First-principles data

| Formula | Case | Theory | Remark | ΔWF upon coating (vacuum-level offset, band bending not included) [eV] |
|---|---|---|---|---|
| bare monoclinic ZrO2(001) | ordered monolayer of the phosphonic acid C4H11O3P (R-PO(OH)2 → RPO3H* + H*, R = butyl, H* on a surface anion), 3.73 molecules per nm², 1 per cell | BEEF-vdW on rev-vdW-DF2 geometries | this kind of calculation missed its lab check; such changes were mostly too negative; the surface may rebuild to a lower form | -1.20 |